Computed values

formula; space group; system; theory; remark; optical absorption edge taken at α = 1 μm⁻¹ [eV]
RhTe6Cl3; R-3c; gap: HSE06, wavelength: 589, thickness: 500; r²SCAN+rVV10 with independent particles and HSE06's gap, where absorption reaches 1 per μm; by direct transitions alone, 0.15 eV above the indirect gap; 1.84